strontium tungstate [P2/c, monoclinic] by RPA@r2SCAN (remark: doubtful: it includes the strain energy of another functional's geometry) → ΔE relative to I41/a 62.26 meV atom⁻¹